{"compound": "CH3O/Ni2Al3(10-11) adlayer system with Al termination", "system": "1.21 nm² surface supercell", "method": "r²SCAN+rVV10//rev-vdW-DF2", "remark": "not checked against measurements", "average formation energy per adsorbate at a coverage of 0.8 nm⁻², relative to gas-phase CH4, H2O and H2 [eV]": -0.79, "average formation energy per adsorbate at a coverage of 2.5 nm⁻², relative to gas-phase CH4, H2O and H2 [eV]": -0.68, "average formation energy per adsorbate at a coverage of 4.1 nm⁻², relative to gas-phase CH4, H2O and H2 [eV]": -0.59, "average formation energy per adsorbate at a coverage of 5.8 nm⁻², relative to gas-phase CH4, H2O and H2 [eV]": -0.53}
{"compound": "GaAs (gallium arsenide)", "system": "Sn_{Ga}–V_{Ga} center, lowest-energy configuration for each charge state", "method": "DFT (r2SCAN)", "P_min (q = 0), lowest principal value of the elastic dipole tensor P_ij (P > 0 for expansion) [eV]": -3.7, "second-largest principal component of the elastic dipole tensor for charge state 0 (positive if the defect expands the lattice) [eV]": -2.9, "largest principal value of the elastic dipole tensor in charge state 0 (positive for lattice expansion) [eV]": 2.1}
{"compound": "gaseous VCl", "system": "name: vanadium monochloride", "method": "G0W0@ωB97X-D3(BJ)//ωB97X-D3(BJ)", "remark": "not checked against measurements", "binding energy of occupied level 7, counted from the highest, with levels of like energy grouped [eV]": 11.6, "binding energy of occupied level 8, counted from the highest, with levels of like energy grouped [eV]": 11.8, "binding energy of occupied level 9, counted from the highest, with levels of like energy grouped [eV]": 23.2}
{"compound": "hydroxylated α-Al2O3(0001) surface with 15.3 bridging OH groups per nm²", "system": "band of the symmetric Mo-F stretch of F bonded to Mo (one mode per cell) at the reacting site after the step O-H* + O-MoF5* → (O)2MoF4* + HF (earlier: MoF6 binds at O-H and loses F as HF), 1.4 nm² supercell", "method": "DFT (PBEsol)", "remark": "the product may have lower forms", "average length of the bonds undergoing the stretching vibration [Å]": 1.885}
{"compound": "hydroxylated m-HfO2(-111) with 2.3 terminal and 2.3 bridging OH groups per nm²", "system": "band of the twist of CH2 bonded to two C (mixed with the twist of CH2 bonded to C and Si; one mode per cell) at the reacting site after the step O-H* + Si(nPr)Cl3 → O-Si(nPr)Cl2* + HCl, 1.3 nm² supercell", "method": "r²SCAN+rVV10", "remark": "the product may have lower forms", "weight of the assigned motion in the band [%]": 63}
{"compound": "Ar-doped Σ13 (510)[001] symmetric tilt grain boundary in bcc Mo", "system": "Mo substitutional site, 1.2 Å off the boundary plane, 1 solute/0.76 nm²", "method": "DFT (r2SCAN)", "remark": "this method missed its lab check; the solute relaxes over 1 Å off that site", "segregation energy from substitutional solution in bulk molybdenum (negative when the solute is bound) [eV]": -2.14}
{"compound": "monoclinic ZrO2", "system": "Hf_{Zr}–O_{i} center, charge +1, spin 1/2, about C1 symmetry, nucleus: O with 1 O at 1.37 Å, 2 Zr at 2.19 to 2.30 Å and 1 Hf at 2.36 Å, 1.37 Å from the atom with the most spin", "method": "PBEsol on HSE06 geometries", "remark": "this charge is never the stable one", "isotropic hyperfine interaction with the oxygen-17 nucleus [MHz]": -9.62, "¹⁷O anisotropic hfi parameter (A∥ − a)/2 [MHz]": -29.9, "quadrupolar coupling constant χ of oxygen-17 [MHz]": -14.3, "spin-up minus spin-down electron count in the atom's Voronoi cell [electrons]": 0.163}
{"compound": "dehydrated amorphous SiO2 with strained, exposed Si sites and 1.4 free OH/nm²", "system": "N atom (bonded to 2 C and Zr, and to Si of the surface; one of 2 alike) of intact adsorbed Zr(NMe2)4, θ = 0.69 nm⁻²", "method": "r²SCAN ΔSCF on r²SCAN+rVV10 geometries", "remark": "its lab check passed, but had no case like this; one small patch, and a learned potential made the glass; the surface is metastable, as it has a lower form", "E_B(N 1s) (adsorbate-free surface E_vac = 0, calibrated to one experimental line) [eV]": 404.99}
{"compound": "MgO (magnesium oxide)", "system": "Os_{Mg} center, net magnetization 1 μB (q = +1), 0 μB (q = 0)", "method": "HISS", "remark": "the carrier changes its orbital on the way; from an extrapolated curve; such barriers missed their lab check, and real ones can be far lower", "classical h⁺ capture barrier (CCD curve crossing, q_initial = 0) [eV]": 1.68}
{"compound": "cubic BN", "system": "Mn_{B} center, net magnetization 2 μB (q = +2), 1 μB (q = +1)", "method": "DFT (r2SCAN)", "remark": "such energies were too low in their lab check", "vertical optical emission energy, conduction band to defect, charge +2 before capture [eV]": 4.44, "E_abs for hole photoemission to the valence band from q = +2 (vertical) [eV]": 0.55}
{"compound": "cubic SrTiO3 (Pm-3m) doped with Y on 3.7% of the Sr sites (6.2×10²⁰ cm⁻³)", "system": "neutral dopants on a regular lattice, r2SCAN cell of the dopant-free crystal, SOC off", "method": "DFT (r2SCAN)", "remark": "not checked against measurements; forms that distort the whole host were lower", "Fermi velocity relative to that of the undoped band, corrected for supercell zone folding": 0.98, "unfolded spectral weight at the Fermi level [%]": 100, "Y contribution to the band at the Fermi level [%]": 0.2, "contribution of the replaced host atom to the band at the Fermi surface before doping [%]": 0.1}
{"compound": "Si30B8O72 glass (a borosilicate with cation ratio B:Si = 4:15)", "system": "one NH3 molecule, at one cell's bottleneck, in a ring of 7 Si and 7 O atoms, centred 1.85 Å from the nearest atom of the undisturbed glass, closest contact H to O 2.01 Å, at the transition state", "method": "r²SCAN+rVV10", "remark": "the glass is a bond-switching model; a lower path may be missing", "ω_harm of the guest (7th highest mode, fixed host) [1/cm]": 600, "ω_harm of the guest (8th highest mode, fixed host) [1/cm]": 450, "ω_harm of the guest (9th highest mode, fixed host) [1/cm]": 320, "ω_harm of the guest (10th highest mode, fixed host) [1/cm]": 300, "ω_harm of the guest (11th highest mode, fixed host) [1/cm]": 180}
{"compound": "Si", "system": "Bi_{Si}–Pt_{Si} center, spin-polarized, total moment 1 μB at charge state 0 and 0 μB at charge state -1, not the lowest-energy structure but a metastable one at charge state -1", "method": "r²SCAN + one-dimensional multiphonon theory with HSE06 coupling", "remark": "the spin is unsure; other routes probably dominate; such values missed their lab check badly, and real capture can be far faster", "direct multiphonon electron capture cross-section at room temperature, charge state 0 [cm²]": 3.2e-15}
{"compound": "pristine Ir(111)", "system": "band of the bend of IrH bonded to 9 Ir and Si (the lower in wavenumber of 2 such; one mode per cell) at the reacting site after the step SiH3* → SiH2* + H* (earlier: SiH4 dissociates at its bond to H), 1.0 nm² supercell", "method": "rev-vdW-DF2", "remark": "such values missed their lab check in r2SCAN+rVV10; one H had left the Si atom beforehand, which the equation doesn't show; the product may have lower forms", "harmonic vibrational wavenumber ν̃ [1/cm]": 321}
{"compound": "an O vacancy near the interface of amorphous Hf0.5Zr0.5O2 on amorphous SiO2", "system": "1.2 Å into the amorphous Hf0.5Zr0.5O2 from interface 1, total charge 0, reaction: the O vacancy + H2 → 2 H on its cations", "method": "DFT (r2SCAN)", "remark": "one path at one site in one model; the H2 is bound to the site; the start differs between HSE06 and r2SCAN; not checked against measurements", "activation energy of the forward reaction [eV]": 0.10, "reaction energy [eV]": -1.80}
{"compound": "the reaction Si2H6* → SiH3SiH2* + H* on Co/Si-terminated CoSi(100) precovered with 0.6 iPr-dad per nm²", "system": "1.56 nm² cell, iPr-dad: 1,4-diisopropyl-1,4-diazabutadiene", "method": "harmonic transition-state theory on optB88-vdW//rev-vdW-DF2", "remark": "the same calculation in rev-vdW-DF2 missed its lab check on clean surfaces' barriers; it may split as it lands", "lg(k_fwd/s⁻¹) at 200 °C": 9.4, "lg(k_fwd/s⁻¹) at 300 °C": 10.0, "lg(k_fwd/s⁻¹) at 400 °C": 10.4}
{"compound": "amorphous In-Zn oxide (In:Zn = 1:3)", "system": "In atom (bonded to 5 O; to 6 O without the defect; 2.69 Å from the defect) at an O vacancy holding two H (charge 0; as two H on metals; the missing O was bonded to 3 In and 1 Zn; nearest metals In at 1.7 Å, Zn at 2.3 Å, In at 2.4 Å, In at 2.7 Å and In at 3.6 Å)", "method": "DFT (r2SCAN)", "remark": "not checked against measurements; a learned potential made the glass; with the core hole its sign may differ", "initial-state ΔBE(In 1s) vs. the In mean in the defect-free film [eV]": 0.04, "ΔE_B(In 1s, initial state) with respect to the same site in the defect-free cell [eV]": 0.05}
{"compound": "initially bare Cu(111), after adding 9.1 Cl per nm²", "system": "one impact of a neutral 35 eV Ar atom, incident along the normal, aimed at a point 0.1 Å from the middle of the widest gap between the top atoms, on a line that passes 0.09 Å from Cu 0.5 Å below the top and 1.39 Å from Cu 2.5 Å below the top, slab at 0 K, depths below the host's highest atom, negative above it", "method": "r²SCAN molecular dynamics", "remark": "one trajectory, not a mean", "potential energy gain after 157.1 fs [eV]": 14.12, "potential energy gain after 518.8 fs [eV]": 6.49}
{"compound": "an O vacancy near the interface of amorphous SiO2 on β-Ga2O3(-201)", "system": "1.7 Å into the β-Ga2O3 from interface 1, at a site bonded to 3 Ga, Fermi level at the VBM of β-Ga2O3, against O2 molecules", "method": "DFT (r2SCAN)", "remark": "one site in one model; a nearby site is lower; a lower state of another sort isn't counted; not converged with the cell's size; not checked against measurements", "formation energy for a defect charge of +2 [eV]": -0.04}
{"compound": "4H-SiC", "system": "Si-on-C antisite defect complexed with a vanadium dopant on a Si site, 4H polytype, charge +3, Cs symmetry, atom: the defect's Si, with 3 C and 1 V as neighbours", "method": "DFT (r2SCAN)", "highest single-atom vibrational wavenumber with all other atoms frozen [1/cm]": 676, "Einstein wavenumber along the intermediate principal axis (all other atoms fixed) [1/cm]": 408, "Einstein wavenumber along the softest principal axis (all other atoms fixed) [1/cm]": 308}
{"compound": "NbO(OH)2-NHNbO(OH)2 + H2O reaction (aq, Nb–N cleavage, cluster model of oxidized Nb nitride surface)", "system": "+3 explicit H2O, pure H2O, hydrolysis", "method": "LC-ωPBE-D3(BJ)/SMD//B3LYP-D4", "remark": "this method missed its lab check; the change with temperature is unreliable; the metal has fewer neighbors than in many solids, so may react far more easily than its film; the metal may hold too few waters; ωB97M-V's barriers on metals are below measured ones; forms with a further bridge, which can be much lower, were left out", "log10(k_Eyring/s⁻¹) per bond at 80 °C in pure water": 8.3, "log10(k_Eyring/s⁻¹) per bond at 160 °C in pure water": 9.3}
{"compound": "the aqueous equilibrium [Ge(OH)4] + C6H6O3 ⇌ [Ge(C6H5O3)(OH)3(H2O)]", "system": "ligand, in any protonation state: maltolate", "method": "ωB97M-V/SMD//B3LYP-D4 with 12 explicit outer waters plus a DLPNO-CCSD(T) correction found without them", "remark": "not checked against measurements, and ωB97M-V/SMD's mean absolute error on binding constants is 2.5 log units", "log K at 25 °C": 2.6}
{"compound": "atomic H adsorbed on Ru/Si-terminated CsCl-type RuSi(110) precovered with 2.1 tmm per nm²", "system": "0.97 nm² cell, tmm: trimethylenemethane", "method": "r²SCAN+rVV10//rev-vdW-DF2", "remark": "the same calculation in rev-vdW-DF2 missed its lab check on clean surfaces", "formation energy referenced to gas-phase H2 [eV]": -0.34, "ΔE_ads relative to the clean surface (positive = weaker adsorption) [eV]": -0.07}
{"compound": "wurtzite CdSe (P63mc) with Br on 1.39% of the Se sites (2.4×10²⁰ cm⁻³)", "system": "periodic array of neutral dopants, at the undoped r2SCAN+rVV10 lattice, no spin-orbit coupling", "method": "LAK on r²SCAN geometries", "remark": "the same calculation in HSE06 missed its lab check", "electron optical mass parallel to c for the rigid-band host at equal carrier concentration [m₀]": 0.252, "Drude effective mass transverse to the c axis of the dopant-free host with the same number of electrons in rigid bands [m₀]": 0.278}
{"compound": "O vacancy with added NH near the interface of SiO2 on the polar faces of 4H-SiC", "system": "depth 0.7 Å in a-SiO2 from interface 2, on C-face 4H-SiC (000-1)", "method": "hybrid DFT (HSE06)", "remark": "one site in one model; the passivant doesn't stay bonded at the defect", "net magnetic moment (spin only) in charge state +2 [μB]": 0.00}
{"compound": "cubic ScAl intermetallic", "space_group": "Pm-3m, no. 221", "system": "vacancy-mediated Ni diffusion, Al-site substitutional–vacancy pair, vacancy also on the Al site", "method": "PBEsol on r²SCAN geometries", "remark": "the same calculation in r2SCAN missed its lab check; the whole cell distorts, so it may depend on the cell's size", "activation energy for diffusion with a frozen-in vacancy concentration [eV]": 2.14}
{"compound": "aqueous cleavage of the Si-C bond of SiF3-C≡CH (a cluster model of a low-k film, as made or after a plasma) by OH⁻", "system": "3 additional explicit water molecules, 1 M etchant, associative mechanism", "method": "DLPNO-CCSD(T)/CBS//B3LYP-D4 plus ωB97M-V/SMD solvation", "remark": "this method missed its lab check; the change with temperature is unreliable", "base-10 logarithm of the per-bond Eyring rate in s⁻¹ at 80 °C and an etchant concentration of 1 mol L⁻¹": 0.0}
{"compound": "HF2⁻ + NH4⁺ cleavage of SiF3-H at its Si-H bond in water", "system": "reactants plus 3 explicit H2O, preformed etchant complex conc. 1 M, associative mechanism", "method": "r²SCAN-D4/SMD//B3LYP-D4", "remark": "this method missed its lab check; the change with temperature is unreliable; rough, as its top isn't a saddle", "log₁₀(k_TST/s⁻¹) per bond (80 °C, [preassociated etchant] = 1 M)": 7.2}
{"compound": "cubic Mo3Al intermetallic", "space_group": "Pm-3n, no. 223", "system": "unsupported 0.61-nm-thick nanosheet with (110) faces, made, 7-atomic-layer slab, both surfaces Mo-terminated, unrelaxed spacing of 0.87 Å to the subsurface Al layer, T = 300 K, transport along [1-10]", "method": "PBEsol + non-self-consistent spin-orbit coupling on rescaled r²SCAN geometries", "remark": "not checked against measurements; functionals differ widely on its moments", "ballistic conductance per unit width G/W [G₀/nm]": 4.16, "ballistic conductance normalised to cross-sectional area [×10¹⁵ S/m²]": 0.529, "ballistic G/A as a fraction of the bulk value": 1.10, "relative conductivity σ/σ_bulk (constant-τ approximation, same τ for both)": 0.370}
{"compound": "a-InGaO (In:Ga = 1:5)", "system": "O atom (of a hydroxyl; neighbours Ga at 1.94 Å (which has 5 O), Ga at 2.02 Å (5 O); H at 0.974 Å; 0.97 Å from the defect) at interstitial H (charge +1; as a hydroxyl; nearest metals Ga at 2.4 Å, Ga at 2.5 Å, Ga at 2.9 Å, In at 3.0 Å and Ga at 3.1 Å)", "method": "DFT (r2SCAN)", "remark": "not checked against measurements; a learned potential made the glass; includes a lasting rearrangement of the glass; without the cell's charged background, about 0.2 eV higher per unit of positive charge; with the core hole its sign may differ", "initial-state ΔBE(O 1s) vs. the O mean in the defect-free film [eV]": 0.64, "ΔE_B(O 1s, initial state) with respect to the same site in the defect-free cell [eV]": 0.93}
{"compound": "gaseous CF3CH2I", "system": "name: 1,1,1-trifluoro-2-iodoethane", "method": "G0W0@ωB97X-D3(BJ)//ωB97X-D3(BJ)", "binding energy of occupied level 7, counted from the highest, with levels of like energy grouped [eV]": 16.5, "binding energy of occupied level 8, counted from the highest, with levels of like energy grouped [eV]": 17.1, "binding energy of occupied level 9, counted from the highest, with levels of like energy grouped [eV]": 17.1, "binding energy of occupied level 10, counted from the highest, with levels of like energy grouped [eV]": 19.0}
{"compound": "rutile TiO2 supercell (12 formula units) with 2 Zn and 4 Sb substituting for Ti atoms", "system": "lowest arrangement found, stress-free, space group Cmmm, the ideal rutile cell's axes a ≤ b", "method": "DFT (PBEsol)", "remark": "not checked against measurements", "unit-cell edge length a [Å]": 4.641, "lattice constant b [Å]": 4.641, "c [Å]": 3.039, "volume per f.u. [Å^3]": 32.73, "largest cell-angle deviation Δθ_max from 90° [deg]": 0.1}